trigonal Sn2SiSSe5 [P3m1, no. 156] was studied in mBEEF, where its calculated smallest direct gap equals 1.104 eV.

tetragonal ordered In0.6Ga0.4As [I-4m2, no. 119] was studied in HSE, where its calculated smallest direct gap equals 0.578 eV.